DFT results

Electrons in C4H9NaO7 (P-1) was studied in HSE06+SOC, where its Seebeck coefficient (1e+18 cm⁻³ doping, 600 K) equals -705 μV K⁻¹, its Seebeck coefficient (1e+19 cm⁻³ doping, 600 K) equals -507 μV K⁻¹, its Seebeck coefficient (1e+20 cm⁻³ doping, 600 K) equals -308 μV K⁻¹ and its Seebeck coefficient (1e+21 cm⁻³ doping, 600 K) equals -109 μV K⁻¹.

Within r²SCAN, LaInOSe2 (Aem2) is found to have a powder d<sub>eff</sub> of 6.73 pm/V, a largest nonlinear optical coefficient d with fundamental and second harmonic polarised in the same direction of 10.1 pm/V and a Miller's ratio of 0.027 pm/V.